LuCu2 (Imma, orthorhombic)
functional: r2SCAN
remark: not checked against measurements
Lu s-orbital share of the PDOS at E_F: 7 %
PDOS_Lu-p(E_F)/ΣPDOS(E_F): 4 %
Lu-d fraction of the projected DOS at the Fermi energy: 54 %
Cu s-orbital share of the PDOS at E_F: 7 %
PDOS_Cu-p(E_F)/ΣPDOS(E_F): 17 %
Cu-d fraction of the projected DOS at the Fermi energy: 11 %